{"compound": "O solute at the Σ9 (111)/(-1-15)[1-10] asymmetric tilt GB in fcc Cu", "system": "areal solute density 1/1.00 nm⁻²", "method": "GGA-PBEsol", "remark": "the same calculation in r2SCAN missed its lab check", "E_seg at the most stable segregation site, relative to an interstitial site in bulk Cu (negative if bound) [eV]": -0.85}